Simulation summary

GGA-PBEsol predicts that a neutral sulfur monovacancy (VS) (next to 1 Ta and 2 Zr) in MoTa2ZrS8 (#25) (24 atoms/cell) has a density of states within about 0.4 eV of the Fermi energy of 0.460 states/eV per atom, a net spin magnetisation per cell of 0.000 Bohr magnetons and a max. atomic spin moment ms of 0.000 Bohr magnetons.
LDA gives Zr4CO (P2/m) a density of states within about 0.4 eV of the Fermi energy of 0.819 states/eV per atom.